Calculations on the initial uptake of tricarbonyl(1,3-cyclohexadiene)ruthenium after the inhibitor trimethoxy(propyl)silane (100 Pa; a full layer wherever it stays) on pristine Ru(0001) against a methylated amorphous SiO2 model of SiOCH bearing 2.8 Si-CH3 and 1.4 OH groups per nm² (precursor at 10 Pa) with transition-state theory on r2SCAN+rVV10 (no better than guessing on published processes) (remark: this method missed its lab check on sticking probabilities; first steps on ideal surfaces, not a film's selectivity; one patch of a glass that a learned potential made; the limits are for a further step that takes 1 s or no time; the slab may have a lower form; this approach missed its lab check on selectivity; uptake on Ru(0001) is rough) yield a lower limit of log10 of the uptake rate on Ru(0001) over that on SiOCH (150 °C) of 0.0, a lower limit of log10 of the uptake rate on Ru(0001) over that on SiOCH (250 °C) of 0.1, a lower limit of log10 of the uptake rate on Ru(0001) over that on SiOCH (350 °C) of 0.2, a upper limit of log10 of the uptake rate on Ru(0001) over that on SiOCH (150 °C) of 1.0, a upper limit of log10 of the uptake rate on Ru(0001) over that on SiOCH (250 °C) of 2.1 and a upper limit of log10 of the uptake rate on Ru(0001) over that on SiOCH (350 °C) of 1.7.